Simulation summary

## H at the Σ11 (113)[1-10] symmetric tilt grain boundary in bcc Mo, most stable site, one solute atom per 0.99 nm²
r²SCAN results
minimum H-Mo distance from the solute: 2.05 Å
Bader charge of the H solute: -0.44 e
Voronoi volume of the H solute: 10.3 Å³